{"formula": "CHCNCH/Ir(111) adsorption system", "xc": "rev-vdW-DF2", "shortest bond from adsorbate C to surface Ir [Å]": 2.01, "C-H bond length within the adsorbate [Å]": 1.10, "C-C bond length within the adsorbate [Å]": 1.41, "longest C-N bond length within the adsorbate [Å]": 1.38}